Computed values

Q: What does DFT (PBEsol) give for Cd2Hg2Zn4P4Br3Cl (Fmm2)?
A: The ΔH_mix relative to CdHgZn2P2Br2 (Pmm2) and CdHgZn2P2Cl2 (Pmm2) is 0.302 meV/atom.

Q: What does r2SCAN meta-GGA give for CdHgZn2P2BrCl (Cm) (remark: doubtful: it includes the strain energy of another functional's geometry)?
A: The ΔH_mix relative to CdHgZn2P2Br2 (Pmm2) and CdHgZn2P2Cl2 (Pmm2) is 1.291 meV/atom.